Crystal & System & Functional & Remark & E$_{vac}$ − E$_F$ [eV] \\
\hline
YbIr & (110) slab, about 12 Å thick, with Co for the outermost Ir & DFT-PBEsol & doubtful & 2.56 \\